Simulation summary

ε-SnCu₃ (Pmmn, #59) ((010) biaxial strain, ε = -3.6%) was studied in r2SCAN, where its longest distance from Sn to its first shell of neighbours equals 2.879 Å and its strain normal to the (010) plane equals 4.933 %. orthorhombic SnS (Cmc2₁, #36) was studied in r²SCAN+rVV10, where its longest distance from Sn to its first shell of neighbours equals 2.659 Å. monoclinic SnInCu₁₀ (C2/m, #12) ((010) biaxial strain, ε = -1.6%) was studied in r2SCAN, where its longest distance from Sn to its first shell of neighbours equals 2.735 Å and its strain normal to the (010) plane equals 1.977 %. triclinic SnAlNaTeSe₃ (P1, #1) (pressurized to 4 GPa) was studied in r2SCAN, where its longest distance from Sn to its first shell of neighbours equals 2.703 Å and its change in volume equals -14.82 %.